## aqueous [WO(C3H2O4)(OH)(H2O)2], distorted octahedral, doublet, ligand bound by 2 carboxyl O; ligand, in any protonation state: malonate
ωB97M-V/SMD//B3LYP-D4 with no outer waters results
intrinsic atomic orbital charge on W: 1.92 e
intrinsic atomic orbital charge on the malonate ligand: -1.21 e
intrinsic atomic orbital charge on the hydroxide ligand: -0.45 e
intrinsic atomic orbital charge on the oxo ligand: -0.63 e
mean intrinsic atomic orbital charge per water ligand: 0.19 e
intrinsic atomic orbital charge on the most positive H: 0.456 e

## aqueous [WO2(C4H4O5)(OH)]⁻, distorted octahedral, singlet, ligand bound by 1 alcohol O and 2 carboxyl O, protonated at carboxyl O; ligand, in any protonation state: L-malate
ωB97M-V/SMD//B3LYP-D4 with no outer waters results
intrinsic atomic orbital charge on W: 2.04 e
intrinsic atomic orbital charge on the L-malate ligand: -1.09 e
mean intrinsic atomic orbital charge per oxo ligand: -0.76 e
intrinsic atomic orbital charge on the hydroxide ligand: -0.43 e
intrinsic atomic orbital charge on the most positive H: 0.436 e